Formula & Space group & System & Theory & Remark & Result \\
\hline
Au3Ag4Sn2 & C2/m & neutral Au vacancy (next to 8 Ag and 4 Sn), 36-atom cell, from the pure elements & r²SCAN & - & defect formation enthalpy ΔH_f 0.53 eV \\
LiCuAg₂ZrSe₄ & P4̄2m, #111 & - & SevenNet-0 (machine-learned potential) & - & incompressibility 35 GPa \\
Cs₂Ag₂HfSe₄ & C222, #21 & Ti_Hf, 1 in 4 & r²SCAN & - & cell parameter a 6.321 Å; unit-cell parameter b 14.45 Å; unit-cell parameter c 6.299 Å; mean distance between the dopant and its 4 nearest neighbours 2.426 Å; lattice volume change on a per-atom basis -0.767 % \\
W₂ReMoS₆Se₂ & - & atomically thin sheet & GFN1-xTB (tight binding) & - & mean density of states in a window of roughly ±0.4 eV centred on E_F 0.254 states/eV per atom \\
KN₃ (101̄0) surface & R3̄m, #166 & 10.7 Å film & N12-SX & - & computed band gap E_g 2.56 eV \\
Sr₂P (112̄0) surface & R3̄m, #166 & 11.1 Å film & r²SCAN & - & mean density of states in a window of roughly ±0.2 eV centred on E_F 0.316 states/eV per atom \\
TaNbP2 & Pc & O substituting for P (next to 1 Nb and 5 Ta), 1 in 16 & r²SCAN & - & cell parameter a 4.684 Å; unit-cell parameter b 9.362 Å; unit-cell parameter c 6.152 Å; mean distance between the dopant and its 6 nearest neighbours 2.464 Å; lattice volume change on a per-atom basis -1.621 % \\
Ba3VO6 & Cmc21 & - & LDA+U & - & maximum site-projected spin moment 0.402 Bohr magnetons \\
ZrBrCl & - & neutral V_Zr in a sheet, 36-atom cell & HISS & doubtful: a hybrid seldom loses a moment, so this one has probably kept a false state from its start & computed largest energy gap near the Fermi level 1.247 eV; computed E_LUMO − E_HOMO 1.247 eV; total spin magnetic moment of the cell 0.000 Bohr magnetons; maximum site-projected spin moment 0.385 Bohr magnetons \\
ZrNi₆Sb & P4/mmm, #123 & - & GGA-PBEsol & - & mean atomic volume 12.5 Å³ per atom \\
PbSnS₂ & - & (101̄0)-oriented film, about 8 Å thick ({211} on the underlying cubic axes), with Sr for the outermost Pb & GGA-PBEsol & - & E_vac − E_VBM 3.53 eV \\
ordered K₀.₅Na₀.₅RuO₃ & C2/c, #15 & Ba_K, 1 in 4 & GGA-PBEsol & not the ground state; doubtful: two programs disagree under PBEsol & total spin magnetic moment of the cell 5 Bohr magnetons \\